Simulation summary

compound  space group  expt.  functional  remark  result
HfTa2CN2  P-3m1  -  MACE-MPA-0 (machine-learned potential)  -  G_Hill 139.1 GPa; aggregate Young's modulus Y (VRH) 361.4 GPa; c11 481.5 GPa; c12 197.4 GPa; c13 225.9 GPa; c33 439.8 GPa
GePd₂Pt₂Si₃  Pm  -  MACE-MPA-0 (machine-learned potential)  -  G_Hill 59.57 GPa; aggregate Young's modulus Y (VRH) 157.9 GPa; ν_VRH 0.326; polycrystalline longitudinal sound velocity 4.739 km s⁻¹; transverse sound velocity v_t of the polycrystalline aggregate 2.410 km s⁻¹; θ_D^el 323.3 K
Pd₂Si₄TiZr  Pm  -  PET-OMAD-S (machine-learned potential)  -  G_Hill 37.20 GPa; aggregate Young's modulus Y (VRH) 102.5 GPa; ν_VRH 0.378; polycrystalline longitudinal sound velocity 5.497 km s⁻¹; transverse sound velocity v_t of the polycrystalline aggregate 2.436 km s⁻¹; θ_D^el 329.2 K
TaNb3Sb4  C2  -  MACE-MPA-0 (machine-learned potential)  -  G_Hill 67.07 GPa; aggregate Young's modulus Y (VRH) 174.8 GPa
HfSi₆TiW  P2  -  PET-OMAD-S (machine-learned potential)  -  G_Hill 114.3 GPa; aggregate Young's modulus Y (VRH) 277.3 GPa; ν_VRH 0.213; polycrystalline longitudinal sound velocity 6.467 km s⁻¹; transverse sound velocity v_t of the polycrystalline aggregate 3.904 km s⁻¹; θ_D^el 530.2 K
HfN₄TiZr₂  Pmm2  -  PET-OMat-S (machine-learned potential)  -  G_Hill 134.3 GPa; aggregate Young's modulus Y (VRH) 337.4 GPa; ν_VRH 0.256; polycrystalline longitudinal sound velocity 6.968 km s⁻¹; transverse sound velocity v_t of the polycrystalline aggregate 3.990 km s⁻¹; θ_D^el 585.8 K
Mn  Im3̄m  Mn (A12, I-43m): Poisson's ratio = 0.236; Mn (I-43m): shear modulus = 76.4 GPa; Mn (cubic): Young's modulus = 198 GPa  MACE-MPA-0 (machine-learned potential)  not the ground state  G_Hill 77.23 GPa; aggregate Young's modulus Y (VRH) 189.3 GPa; c11 161.3 GPa; c12 91.65 GPa; c44 130.5 GPa; ν_VRH 0.225
N₆Sc₅Zr  C2/m  -  PET-OMat-S (machine-learned potential)  -  G_Hill 158.8 GPa; aggregate Young's modulus Y (VRH) 378.4 GPa; ν_VRH 0.191; polycrystalline longitudinal sound velocity 9.341 km s⁻¹; transverse sound velocity v_t of the polycrystalline aggregate 5.772 km s⁻¹; θ_D^el 837.0 K